DFT results

Task: estimate the r2SCAN result for a Pt atom occupying a Cu lattice site (Pt_Cu) (next to 3 Ag and 8 Al) in CoAgCu2Al6 (space group P3m1) (substituted fraction x = 1/6).
Answer: density of states within about 0.4 eV of the Fermi level 0.199 states/eV per atom

Q: What does LDA give for a neutral W vacancy in TaNbW2S8 (space group Imm2) (24-atom cell)?
A: The density of states within about 0.4 eV of the Fermi level is 0.515 states/eV per atom.

Task: estimate the LDA (VWN) result for Ag5CuSn2 (space group Pm) (at a (001) biaxial strain of +0.8%, indices referred to the ordered structure's axes).
Answer: density of states within about 0.4 eV of the Fermi level 0.268 states/eV per atom

Q: What does PBEsol give for Mn5Pt3Ni4 (space group Pm) (remark: not the ground state)?
A: The density of states within about 0.4 eV of the Fermi level is 1.281 states/eV per atom, the spin polarisation near the Fermi level is 11.30 % and the largest spin moment on one atom is 3.205 μB.

Q: What does PBE give for a neutral Ta vacancy defect (Vac_Ta) (site 2 of 4) in Ta4C3 (space group R3m) (periodic cell with 28 atoms)?
A: The density of states within about 0.4 eV of the Fermi level is 0.436 states/eV per atom.

Task: estimate the r2SCAN result for a Zr atom occupying a Nb lattice site (Zr_Nb) in A15 Nb3Ge (substituted fraction x = 1/24) (remark: doubtful: the average over energy may be far from the value at the Fermi level itself, and can even change the other way).
Answer: density of states within about 0.4 eV of the Fermi level 0.994 states/eV per atom

Task: estimate the PBEsol result for Sc9B3InSn2 (space group P-3m1).
Answer: density of states within about 0.4 eV of the Fermi level 0.466 states/eV per atom and energy of mixing from Sc3BIn and Sc3BSn in the Pm-3m structure -5.672 meV/atom

Task: estimate the PBE result for CsCl-type CoSi.
Answer: density of states within about 0.4 eV of the Fermi level 0.653 states/eV per atom, spin polarisation near the Fermi level -37.10 % and largest spin moment on one atom 0.551 μB